| compound | case | method | remark | nearest-neighbour distance from Bi [angstrom] |
|---|---|---|---|---|
| added Bi atom in a-SiO2 | charge state 0, averaged over the lowest-energy site in each cell | r²SCAN | this method missed its lab check; a learned potential made the glass | 3.42 |